First-principles data

formula & system & method & remark & reaction energy (final less initial state) [eV] \\
\hline
regular Si-O bond near the o-Hf$_{0.5}$Zr$_{0.5}$O$_2$(100)/a-SiO$_2$ interface & 0.1 Å into the amorphous SiO2 from interface 2, total charge 0, reaction: among the atoms of Si-O + H2, a step that breaks Si-O and H-H and forms Zr-O, Si-H and O-H & HISS & one path at one site in one model; not checked against measurements & 1.85 \\
O-vacancy defect near the interface between SiO$_2$ and Ge(001) & 0.5 Å into the amorphous SiO2 from interface 1, total charge 0, reaction: Si-Ge + H2O → Si-OH + H-Ge & HSE06 & one path at one site in one model; may include a change elsewhere in the stack; not checked against measurements & -0.28 \\
regular Si-N bond adjacent to the Si$_3$N$_4$/Si(001) interface & 1.8 Å into the amorphous Si3N4 from interface 1, total charge 0, reaction: among the atoms of Si-N + H2, a step that breaks H-H and forms Si-H, Si-H and N-H & HISS & one path at one site in one model; not checked against measurements & 1.06 \\
regular O atom near the interface of SiO2 on Si0.5Ge0.5(001) strained to Si & 0.3 Å into the Si0.5Ge0.5 from interface 1, total charge +1, reaction: H in a bond of the channel → H on the interface's O & r2SCAN & one path at one site in one model; not checked against measurements & 0.30 \\
near-interface Ge DB (three O back bonds) in nitrided GeO$_2$ on Ge(001) & 5.1 Å into the amorphous GeO2 from interface 1, total charge 0, reaction: Ge• + H2O → Ge-OH + H & HSE06 & one path at one site in one model; the released atom ends up bonded, not free; an end point may not be fully relaxed; the path dips below its end; not checked against measurements & 0.14 \\
a Ga dangling bond (backed by three N) near the interface of SiO2 on the polar faces of Al0.25Ga0.75N & 0.6 Å into the Al0.25Ga0.75N from interface 1, the metal face, (0001), of Al0.25Ga0.75N against SiO2, total charge 0, reaction: among the atoms of Ga-H + HF, a step that breaks Ga-H and F-H and forms Al-F and H-H & HSE06 & one path at one site in one model; an end point may not be fully relaxed; the path dips below its start; not checked against measurements & -0.53 \\
As_2O≡Ga• defect near the interface of Al$_2$O$_3$ on cation-ended In$_{0.5}$Ga$_{0.5}$As(001) & 0.5 Å into the In0.5Ga0.5As from interface 1, the upper cation-terminated (001) face of In0.5Ga0.5As against Al2O3, total charge 0, reaction: among the atoms of Ga-H + HCl, a step that breaks Cl-H and forms In-Cl, Al-O and H-H & r2SCAN & one path at one site in one model; the H2 is bound to the site; the start is hardly a minimum; the products have a lower arrangement; not checked against measurements & -0.04 \\
a regular Hf-O bond near the interface of orthorhombic Hf0.5Zr0.5O2(100) on amorphous Al2O3 & 0.0 Å into the amorphous Al2O3 from interface 1, total charge 0, reaction: among the atoms of Hf-O + H2, a step that breaks Hf-O and H-H and forms Zr-H, Al-H and O-H & r2SCAN & one path at one site in one model; not checked against measurements & 0.66 \\
Ge dangling bond bonded to two Si atoms and one Ge atom near the interface between SiO$_2$ and fully relaxed Si$_{0.25}$Ge$_{0.75}$(001) & 0.9 Å into the Si0.25Ge0.75 from interface 1, total charge 0, reaction: Ge-H + H2O → Ge-OH + H2 & RPBE & one path at one site in one model; an end point may not be fully relaxed; the reactants have a lower arrangement; the products have a lower arrangement; not checked against measurements & 0.83 \\